compound; functional; remark; result
V2B3/diamond(111) interface; r2SCAN with HSE06 band edges; this method failed its lab check; "Schottky barrier height for electrons 3.93 eV; Schottky barrier height for holes 1.36 eV"
hexagonal Ho(0001)/trigonal InSiTe3(0001) Schottky contact; r2SCAN+rVV10 with HSE06 band edges; "this method failed a lab check: a barrier's change between two metals on one substrate; 4f levels left out"; "Schottky barrier height for electrons 0.03 eV; Schottky barrier height for holes 0.85 eV"
hexagonal Tc(10-11)/perovskite GdScO3(110) Schottky contact; r2SCAN+rVV10 with HSE06 band edges; "this method failed a lab check: a barrier's change between two metals on one substrate; 4f levels left out"; "Schottky barrier height for electrons 2.75 eV; Schottky barrier height for holes 3.53 eV"
La5Si3/Si(111) interface, with Al segregated at the interface; r2SCAN with HSE06 band edges; this method failed its lab check; "Schottky barrier height for electrons 0.41 eV; Schottky barrier height for holes 0.71 eV"
Fm-3m Pd(100) on P-1 Nb2Se9(001); r2SCAN+rVV10 with HSE06 band edges; this method failed a lab check: a barrier's change between two metals on one substrate; "Schottky barrier height for electrons 0.96 eV; Schottky barrier height for holes 0.53 eV"
orthorhombic Pd3B(010)/monoclinic Te2O5(001) Schottky contact; r2SCAN+rVV10 with HSE06 band edges; this method failed a lab check: a barrier's change between two metals on one substrate; "Schottky barrier height for electrons 0.28 eV; Schottky barrier height for holes 3.05 eV"
fcc Au(111)/orthorhombic MgB4(100) Schottky contact; r2SCAN+rVV10 with HSE06 band edges; this method failed a lab check: a barrier's change between two metals on one substrate; "Schottky barrier height for electrons 1.28 eV; Schottky barrier height for holes -0.61 eV"
P63mc MoN(10-10) on I4/mcm AgAuF4(100); r2SCAN+rVV10 with HSE06 band edges; this method failed a lab check: a barrier's change between two metals on one substrate; "Schottky barrier height for electrons 1.31 eV; Schottky barrier height for holes 0.99 eV"
tetragonal TiAl3(112)/tetragonal CuAlS2(110) Schottky contact; r2SCAN+rVV10 with HSE06 band edges; this method failed a lab check: a barrier's change between two metals on one substrate; "Schottky barrier height for electrons 1.41 eV; Schottky barrier height for holes 1.73 eV"
Y0.7Nb0.3O1.8 in contact with In2AsP; r2SCAN with hybrid band edges; "a learned potential made the glass; this method failed its lab check"; "conduction-edge offset (Y0.7Nb0.3O1.8 relative to In2AsP) 2.552 eV; valence-edge offset (hole barrier) 2.122 eV"
Cmcm V2B3(010) on F-43m AlSb(110); r2SCAN+rVV10 with HSE06 band edges; this method failed a lab check: a barrier's change between two metals on one substrate; "Schottky barrier height for electrons 1.02 eV; Schottky barrier height for holes 0.54 eV"
Ir(111) on MgSiN2(100) (β-NaFeO2 structure); r2SCAN+rVV10 with HSE06 band edges; -; Schottky barrier height for electrons 3.52 eV